substitutional W on the Co site at the coincidence-site interface of Si-terminated CoSi$_2$(111) and Ta-terminated WC-structured TaN(0001), substituting on the most open Co site, one solute atom per 0.86 nm², matched at 7:12 surface cells, rotated by 10.9°, TaN strained by -2.2% and -2.2% by r²SCAN (remark: not checked against measurements; an idealized interface, with no sites tried inside the TaN) => segregation energy from its most stable form, off the lattice sites beside an empty Co site, in bulk CoSi2 (negative if bound) -1.49 eV
a-InGaZnO$_4$ obtained at a quenching rate of 3 K ps⁻¹, metal with a share of the trapped electrons at an O vacancy (charge 0) by r²SCAN (remark: such values missed their lab check, which had only other elements; a learned potential made the glass; some sites may ionize in a larger cell; some sites include a lasting rearrangement of the glass) => average magnitude of C_Q = e²qQ/h for ¹¹⁵In over 22 sites where the species is In 261 MHz, ¹¹⁵In C_Q magnitude (min. of 22 In sites) 68 MHz, highest absolute value of C_Q(¹¹⁵In) across 22 sites occupied by indium 471 MHz, 1σ variation over 22 In sites in the unsigned ¹¹⁵In NMR quadrupolar coupling C_Q 106 MHz, mean magnitude of the ¹¹⁵In quadrupolar coupling constant C_Q over the 4 sites coordinated by 3 O 358 MHz, mean magnitude of the ¹¹⁵In quadrupolar coupling constant C_Q over the 9 sites coordinated by 4 O 264 MHz
In-Ga-O in the amorphous phase (In:Ga at. ratio 1:5), H atom (neighbours Ga at 1.61 Å (which has 3 O), In at 2.33 Å (4 O); nearest O at 2.37 and 2.56 Å) at an O vacancy with one H 2.8 Å away (charge 0; as H on metal; the missing O was bonded to 1 In and 2 Ga; the metals nearest to the vacant site are Ga at 2.1 Å, In at 2.2 Å, Ga at 2.6 Å, In at 2.8 Å and Ga at 3.2 Å) by r²SCAN (remark: not checked against measurements; a learned potential made the glass; this form is never the stable one in HSE06) => ¹H isotropic hyperfine parameter a 28 MHz, ¹H A-tensor principal value (smallest by absolute value) 25.2 MHz, ¹H hyperfine coupling tensor principal component (intermediate in magnitude) 26.6 MHz, ¹H HFCC (largest-magnitude principal component) 32.3 MHz
amorphous SiO$_2$ with one OH group per six Si atoms (Si$_{36}$O$_{75}$H$_6$ model), reaction Si-O + HBr → Si-Br + H-O of one molecule with one Si-O bond, at one 1.64 Å bond picked for a low transition state, with the attacked Si bonded to 4 O, and the leaving O to 2 Si at an angle of 125° to the bond by transition-state theory on r²SCAN+rVV10 (remark: not checked against measurements; the glass is a bond-switching model; the highest of 2 saddles; rough, as the saddle's unstable mode wasn't resolved; a higher saddle may lie on the way; no tunnelling or back reaction) => log₁₀ A (pre-exponential factor A in s⁻¹, with zero-point correction, 900 °C) 10.6
α-AlF3(01-12) at its fivefold site, ligand transfer F* + In(CH3)3 → CH3* + InF(CH3)2, which hands CH3 to a top Al atom (originally bonded to 5 F), 1.92 nm² cell by r²SCAN+rVV10 => interatomic C-Al distance in the activated complex (bond made by the reaction) 1.98 Å, interatomic In-F distance in the activated complex (bond made by the reaction) 2.59 Å, indium-carbon distance in the transition-state geometry, for the bond that breaks 2.83 Å, ν$_{imag}$ of the transition state (lower bound) 24 cm^-1
h-BN (space group P6$_3$/mmc, hexagonal), nearest-neighbor C$_\text{B}$–Si$_\text{B}$ pair, at the measured lattice, charge 0, C1 symmetry by r²SCAN => length of the shortest C–N bond at the defect center 1.325 Å, net integrated spin magnetization 0 μ_B
amorphous indium gallium zinc oxide with an atomic ratio of In:Ga:Zn = 2:3:1, O atom (bonded to 1 In and 2 Ga; 3.45 Å from the defect) at an O vacancy (charge +2; the missing O was bonded to 1 In and 2 Ga; nearest metals Ga at 2.0 Å, In at 2.0 Å, Ga at 3.0 Å, Ga at 3.1 Å and Ga at 3.5 Å) by r²SCAN (remark: such values missed their lab check; a learned potential made the glass) => ¹⁷O quadrupole coupling C_Q (eQV_zz/h) 5.42 MHz, quadrupolar asymmetry parameter η$_Q$ 0.35
cubic Cu (space group Fm-3m, cubic), magnesium impurity atom on the (111) facet, unreconstructed, with the B step (close-packed, with a triangular microfacet), on the vicinal (332) surface with terraces 11.7 Å wide, one Mg per 7.6 Å of step, relative to Mg in place of a top-layer Cu atom in the terrace's middle by RPBE on rescaled PBEsol geometries (remark: not checked against measurements) => substitutional site energy at a step-edge Cu position -0.11 eV, site energy for substitution of a top-layer Cu atom at the foot of the step 0.26 eV, site energy E$_{site}$ as an adatom attached to the step edge (bulk reference for the extra host Cu atom) 0.07 eV, site energy as a terrace adatom (extra Cu atom referenced to the bulk) 0.49 eV
dissociation of adsorbed N$_2$H$_4$ into adsorbed NH$_2$NH and H on CH$_2$CHCH$_2$-precovered Rh(211) (2.8 CH$_2$CHCH$_2$ per nm²), 1.07 nm² cell by harmonic transition-state theory on rev-vdW-DF2 (remark: this method missed its lab check on clean surfaces' barriers; any barrier to entering the layer is left out) => log10 of the reactive sticking coefficient at 300 °C, neglecting site blocking by the layer 0.0
clean (-111)-oriented monoclinic ZrO$_2$ surface, W atom (in Cl5W; bonded to 5 Cl, and to O of the surface) of reacted WCl6 (split into Cl5W (on O and Zr) and Cl (on Zr)), coverage 0.75 per nm² by r²SCAN+rVV10 (remark: other products may be lower) => smallest bond length d(W–Cl) 2.27 Å, maximum bond distance r$_{max}$(W–Cl) 2.43 Å, W(adsorbate)-O(surface) bond distance 1.78 Å, perpendicular height above the outermost heavy atom of the adsorbate-free substrate 2.0 Å
reaction Ru(tmm)(CO)3* → Ru(tmm)(CO)2* + CO* on Al-terminated RuAl(100) precovered with 14.9 Al per nm², 1.61 nm² cell, tmm: trimethylenemethane by RPBE//rev-vdW-DF2 (remark: the saddle has no imaginary mode on a rigid slab; the surface itself rearranges; the layer is metastable; it binds differently on the clean surface; the top lies below the separated reactants or products) => change in transition-state energy from the clean surface, with both energies relative to the gas -0.10 eV
dimerized Si$_{0.5}$Ge$_{0.5}$(100)-(2×1) with all dimer atoms singly capped by chlorine, etch step (*Ge)(*Si)(*SiCl)GeCl + Cl2(g) → (*Ge)(*Si)GeCl2 + *SiCl2 (Cl2 breaking the Ge-Si dimer bond), at the Ge that starts bonded to Cl at 2.16, Si at 2.41, Si at 2.47 and Ge at 2.44 Å, whose 2.47 Å bond breaks, 1.22 nm² cell by r²SCAN+rVV10 (remark: its k-points omit Γ, so the gap may be too wide; one random arrangement of the alloy) => highest occupied orbital energy of the initial slab on the absolute vacuum scale -6.30 eV, lowest unoccupied orbital energy of the initial slab on the absolute vacuum scale -4.82 eV
amorphous indium gallium zinc oxide with an atomic ratio of In:Ga:Zn = 1:4:1, O atom (bonded to 2 Ga and 1 Zn; 3.61 Å from the defect) at an O vacancy holding one H (charge +1; as H on metal; the missing O was bonded to 3 Ga and 1 Zn; nearest metals Ga at 1.8 Å, Ga at 2.0 Å, Ga at 2.4 Å, Zn at 2.6 Å and Ga at 3.6 Å) by r²SCAN (remark: not checked against measurements; a learned potential made the glass; without the cell's charged background, about 0.2 eV higher per unit of positive charge; with the core hole its sign may differ) => initial-state O 1s core-level shift (CLS) from the mean O binding energy in the defect-free film -0.48 eV, O 1s binding energy shift in the initial-state approximation, relative to the same atom without the defect 0.12 eV
clean rutile TiO$_2$(110), surface Ti atom (bonded to 5 O, and to Cl of the adsorbate; 1.3 Å below the adsorbate-free surface's top heavy atom; one of 2 alike) beside the adsorbed product of the step Si2Cl6 → SiCl3* + SiCl3* (SiCl3 = trichlorosilyl), coverage 0.87 per nm² by r²SCAN+rVV10 (remark: the product may have lower forms) => smallest bond length d(Ti–O) 1.87 Å, maximum bond distance r$_{max}$(Ti–O) 1.98 Å, surface–adsorbate Ti–Cl bond length 2.66 Å
bare Ni(111) facet, reaction MoCl5 → MoCl4* + Cl* (dissociative adsorption), 0.83 nm² cell by transition-state theory on r²SCAN+rVV10 (remark: this method missed its lab check on barriers) => log10 k (s⁻¹) for barrier crossing from the adsorbed state, 100 °C 11.4, log10 k (s⁻¹) for barrier crossing from the adsorbed state, 200 °C 11.7, log10 k (s⁻¹) for barrier crossing from the adsorbed state, 300 °C 11.8, log10 k (s⁻¹) for barrier crossing from the adsorbed state, 400 °C 11.9
monoclinic (P21/c) Hf0.5Zr0.5O2 with Y on 12.5% of the cation sites and compensating vacancies on 3.12% of the O sites, clamped to the polar phase's (111) plane at +2% biaxial strain, in its own lowest orientation, one quasi-random Hf14Zr14Y4O62 cell by HSE06 on r²SCAN+rVV10 geometries (remark: not checked against measurements; the polar phase is strongly distorted) => energy difference from the polar Pca2_1 film, E − E$_{film}$(Pca2_1) 14.1 meV per formula unit
the reaction Ti(CH3)Cl3* → TiCl3* + CH3* on Si-terminated C54-TiSi2(111) precovered with 17.6 H per nm², 1.36 nm² cell by optB88-vdW//rev-vdW-DF2 (remark: the same calculation in rev-vdW-DF2 missed its lab check on clean surfaces' barriers; the surface itself rearranges; the layer rearranges into a higher form than its reference, and a lower one may exist; it may split as it lands; the layer has a lower arrangement that the search missed; the barrier may be far too high, as the path may not begin at the reactant's lowest pose; the search may have missed a lower arrangement of the layer; may include a further rebuilding of the surface; only an estimate, as no saddle converged) => activation energy (E$_a$) relative to the adsorbed reactant state 0.78 eV
monoclinic HfO$_2$, nearest-neighbor F$_\text{O}$–S$_\text{O}$ pair, in its lowest form at each charge by r²SCAN (remark: the pair may not be bound; not checked against measurements) => (+/3+) thermodynamic transition level above the valence band edge 1.03 eV, pressure coefficient of ε(+3/+1) − E$_V$ -16 meV/GPa, pressure coefficient of the depth of the (+3/+1) charge transition level below the conduction band edge 21 meV/GPa
tetragonal ordered Ga$_{0.5}$Al$_{0.5}$Sb (space group P-4m2, tetragonal), P$_\text{Ga}$ defect, an ordered alloy by HSE (remark: a charge may not be stable) => highest stable charge q 2 e
tetragonal rutile SnO$_2$, nearest-neighbor Nb$_\text{Sn}$–Zn$_\text{Sn}$ pair, in its lowest form at each charge by HSE (remark: the supercell may bias an open shell's anisotropy; not checked against measurements) => slope of the defect formation energy versus biaxial strain in the (001) plane (tensile positive) for charge state 0 -39 meV/%, strain coefficient of the formation energy for uniaxial stress along [100], tension positive, charge state q = 0 -8 meV/%
clean RuO$_2$(110) surface, ordered monolayer of the thiol C18H38S (R-SH → RS* + H*, R = octadecyl, H* on a surface anion), 5.1 molecules per nm², 2 per cell by rev-vdW-DF2 (remark: not checked against measurements; r2SCAN+rVV10's magnetism here may be an artefact) => substrate work function before coating 5.68 eV
amorphous GeO$_2$ network, reaction Ge-O + CH3OH → Ge-OCH3 + H-O of one molecule with one Ge-O bond, at one 1.76 Å bond picked as typical, with the attacked Ge bonded to 4 O, and the leaving O to 2 Ge at an angle of 126° to the bond by r²SCAN+rVV10 (remark: not checked against measurements; a learned potential made the glass) => encounter complex energy relative to the infinitely separated molecule and glass -0.74 eV
4H-SiC, nearest-neighbor Al$_\text{Si}$–B$_\text{Si}$ pair, 4H polytype, charge -1, spin 1/2, on the hexagonal site of Si and the quasi-cubic site of Si, about Cs symmetry, nucleus: Si with 4 C at 1.85 to 1.90 Å, 1.86 Å from the atom with the most spin, mean of 2 alike by HSE (remark: the isotropic part lacks core polarization) => ²⁹Si HFC A$_{xx}$ (principal value of smallest magnitude) 27.3 MHz, ²⁹Si hyperfine parameter A$_2$ (principal values ordered by magnitude) 27.8 MHz, silicon-29 hyperfine interaction along the principal axis of strongest coupling 29.5 MHz
orthorhombic Sb$_2$Se$_3$, Gd$_\text{Sb}$ defect, on the 4c site with 6 Se neighbours at a mean 2.95 Å by HSE (remark: the carriers may be the host's own; a charge may not be stable; 4f levels left out) => (2-/0) thermodynamic transition level above the valence band edge 1.38 eV, (2-/0) thermodynamic transition level below the conduction band edge 0.06 eV
gaseous MnCl(CO)5, name: pentacarbonylchloromanganese by G0W0@ωB97X-D3(BJ)//ωB97X-D3(BJ) (remark: not checked against measurements) => binding energy of occupied level 1, counted from the highest, with levels of like energy grouped 9.0 eV, binding energy of occupied level 2, counted from the highest, with levels of like energy grouped 9.4 eV, binding energy of occupied level 3, counted from the highest, with levels of like energy grouped 10.3 eV, binding energy of occupied level 4, counted from the highest, with levels of like energy grouped 11.0 eV, binding energy of occupied level 5, counted from the highest, with levels of like energy grouped 15.0 eV, binding energy of occupied level 6, counted from the highest, with levels of like energy grouped 15.3 eV
gas-phase ligand exchange between Ti(CH$_3$)I$_3$ and Al(CH$_3$)$_3$ to form Ti(CH$_3$)$_2$I$_2$ and Al(CH$_3$)$_2$I by r²SCAN-D4//ωB97X-D3(BJ) (remark: not checked against measurements) => Δ$_r$H(298 K) 10.9 kJ mol⁻¹
gas-phase ligand exchange between In(CH$_3$)$_3$ and SnCl$_4$ to form In(CH$_3$)$_2$Cl and Sn(CH$_3$)Cl$_3$ by transition-state theory with Eckart tunneling on ωB97M-V//ωB97X-D3(BJ) (remark: not checked against measurements) => log10 per-collision reaction probability (HPL, 100 °C) -7.4, log10 per-collision reaction probability (HPL, 200 °C) -7.1, log10 per-collision reaction probability (HPL, 300 °C) -6.8, log10 per-collision reaction probability (HPL, 400 °C) -6.7
gaseous GeCl2(NEt2), name: dichloro(diethylamido)germanium by binary-encounter-Bethe (BEB) theory on G0W0 levels//ωB97X-D3(BJ) (remark: not checked against measurements) => electron impact energy at maximum σ$_{ion}$ 70 eV
bare GaAs(110), C atom (bonded to H, 2 C and Zr; one of 5 alike) of intact adsorbed ZrCp(NMe2)3, coverage 0.74 per nm² by HSE06 ΔSCF on r²SCAN+rVV10 geometries (remark: its lab check passed, but had no case like this) => binding energy E$_b$ of the carbon 1s level with respect to the vacuum level of the surface without adsorbates (calibrated to one measured line) 289.76 eV
Zr on Ru's site in amorphous Ru50Zr50, mean over sites by PBEsol on r²SCAN geometries (remark: not checked against measurements; a learned potential made the glass; only 1 site gave a value; sites were chosen for an easy hop of the host's atom) => migration barrier into a neighboring Ru vacancy 0.91 eV
Ga-Zn-O in the amorphous phase (Ga:Zn at. ratio 1:2), O atom (bonded to 1 Ga and 3 Zn at 1.92 to 2.03 Å), defect-free, quenched sample 5 by r²SCAN (remark: such values missed their lab check; a learned potential made the glass) => ¹⁷O quadrupole coupling C_Q (eQV_zz/h) 1.82 MHz, quadrupolar asymmetry parameter η$_Q$ 0.70
Ga-Zn-O in the amorphous phase (Ga:Zn at. ratio 1:1), O atom (bonded to 2 Ga and 1 Zn; 3.31 Å from the defect) at an O vacancy holding one H (charge +1; as H on metal; the missing O was bonded to 2 Ga and 1 Zn; nearest metals Ga at 1.5 Å, Ga at 2.1 Å, Zn at 2.3 Å, Ga at 3.3 Å and Ga at 3.4 Å) by LAK on r²SCAN geometries (remark: such values missed their lab check; a learned potential made the glass) => ¹⁷O quadrupole coupling C_Q (eQV_zz/h) 4.70 MHz